First-principles data

| compound | symmetry | method | formation energy from the elements [eV atom⁻¹] |
|---|---|---|---|
| NaLiV2O6 | R3 | r²SCAN | -2.45 |
| Cd2SiO4 | Fddd | HSE06 | -1.91 |